Calculated properties

Calculations on a surface Cu atom (bonded to O, and to O of the adsorbate; 0.6 Å below the adsorbate-free surface's top heavy atom) beside intact adsorbed acetic acid on bare Cu2O(111) (coverage 0.81 per nm²) with PBEsol ΔSCF on r2SCAN+rVV10 geometries (remark: its lab check passed, but had no case like this; another termination may be more stable; the surface is metastable, as it has a lower form; includes a rearrangement of the slab; its calibration, in a metal, may not carry over; less sure for a transition metal in a compound) yield a core-level Cu 2p3/2 binding energy (from the vacuum level of the adsorbate-free surface, calibrated to one measured line) of 937.67 eV.
With DD-PBE0 on HSE06 geometries, we obtain for B on Al's site next to Y on Al's site in wurtzite AlN (P63mc) (charge +1, spin 1/2, about Cs symmetry, nucleus: B with 3 N at 1.46 to 1.53 Å, part of the defect, 2.82 Å from the atom with the most spin) an isotropic ¹¹B hyperfine coupling a of 1.15 MHz, an axial ¹¹B hyperfine coupling b (A∥ = a + 2b) of 0.63 MHz, a quadrupole coupling eQVzz/h of ¹¹B of 3.56 MHz and a net spin on the atom (in its Voronoi cell) of 0.000 electrons.
With LAK on r2SCAN geometries, we obtain for heavily doped InSb (F-43m) with 3.12% substitution of Sb by Sn ([Sn] = 4.5×10²⁰ cm⁻³) (regular array of uncharged dopant atoms, r2SCAN+rVV10-optimized cell of the undoped host, spin-orbit effects omitted) (remark: not checked against measurements) a dopant scattering potential for holes (rms matrix element times cell volume, between states 0.48 Å⁻¹ apart and 0.25 eV from the band edge) of 92 eV Å³.
Calculations on an O atom (bonded to 2 In and 2 Ga; 2.77 Å from the defect) at interstitial H (charge -1; as H on metal; nearest metals Ga at 1.6 Å, Ga at 2.1 Å, In at 2.9 Å, Ga at 3.0 Å and Ga at 3.0 Å) in amorphous In-Ga oxide (In:Ga = 1:5) with DFT-r2SCAN (remark: not checked against measurements; a learned potential made the glass; usually not the lowest form at this charge; without the cell's charged background, about 0.2 eV higher per unit of positive charge; with the core hole its sign may differ) yield an initial-state O 1s binding-energy shift (relative to its element's mean in the defect-free film) of -0.33 eV and an initial-state O 1s binding-energy shift (relative to the same atom without the defect) of -0.04 eV.
With HISS, we obtain for iridium replacing zirconium (IrZr) in m-ZrO2 (spin-polarized, total moment 1 μB at charge state -2 and 0 μB at charge state -3) (remark: one charge is never the lowest (negative U)) a mass-weighted displacement ΔQ between the charge states (-2/-3) of 3.04 amu^½ Å and a largest displacement of an atom between the charge states (-2/-3) of 0.17 Å.
Calculations on the reaction Ir(cod)(Cp)* → Ir(Cp)* + cod* on Ir(211) precovered with 7.7 NH per nm² (1.82 nm² cell, cod: 1,5-cyclooctadiene) with harmonic transition-state theory on rev-vdW-DF2 (remark: this method missed its lab check on clean surfaces' barriers; DFT didn't follow the whole path; may be too fast, as any rise to the separated fragments isn't counted) yield a log10 of the reaction probability per collision from the gas (300 °C, if the layer doesn't block it) of -16.4.
With HSE06 on r2SCAN geometries, we obtain for an O atom (neighbours Ga at 1.84 Å (which has 4 O), In at 2.12 Å (5 O), In at 2.21 Å (6 O); 2.47 Å from the defect) at an O vacancy (charge 0; the missing O was bonded to 2 In and 2 Ga; nearest metals Ga at 1.7 Å, Ga at 1.8 Å, In at 2.0 Å, In at 2.4 Å and In at 3.5 Å) in amorphous In-Ga-Zn-O (In:Ga:Zn = 3:2:1) (remark: such values missed their lab check; a learned potential made the glass; includes a lasting rearrangement of the glass) a quadrupole coupling C_Q of ¹⁷O of 4.42 MHz and a field-gradient asymmetry η of 0.13.
With RPBE//rev-vdW-DF2, we obtain for CH3O(ads) on C6H6-precovered Mo(321) with a C6H6 areal density of 1.2 × 10^14 cm⁻² (1.67 nm² surface supercell) (remark: the same calculation in rev-vdW-DF2 missed its lab check on clean surfaces) a formation energy (against CH4(g), H2O(g) and H2(g)) of -0.10 eV.
Calculations on an F atom (bonded to 2 Hf of the surface) of reacted SiF4 (split into F3Si (on Hf and O) and F (on Hf)) on clean m-HfO2(001) (adsorbed at a surface density of 0.95 × 10¹⁴ per cm²) with r2SCAN on r2SCAN+rVV10 geometries (remark: the surface is metastable, as it has a lower form; other products may be lower) yield a Bader charge of F (ground state) of -0.75 e, a Bader charge of F (with the core hole, counting its charge) of -0.01 e and an adsorbate's gain of Bader electrons with the core hole (which overstates the charge transfer) of 0.24.
With DFT-r2SCAN, we obtain for Be on C's site next to O on C's site in C (Fd-3m) (net spin 1 μB at charge -1 and 0 μB at charge -2) (remark: such values missed their lab check) an emission width at 0 K (hole capture at charge -2) of 0.31 eV.
With r2SCAN with semicore states, we obtain for a Zn atom (bonded to 4 O at 1.89 to 2.08 Å) in amorphous In-Ga-Zn-O (In:Ga:Zn = 1:1:2) (undefected host, quenched structure no. 8) (remark: such values missed their lab check; a learned potential made the glass) a quadrupole coupling C_Q of ⁶⁷Zn of 21.9 MHz.
Calculations on the reaction CuI* + H* → Cu* + HI* on Al-terminated θ-CuAl2(001) precovered with 19.2 H per nm² (1.46 nm² surface supercell) with rev-vdW-DF2 (remark: this method puts whole depositions too far uphill; the surface itself rearranges) yield a reaction energy (each species adsorbed separately) of 1.38 eV.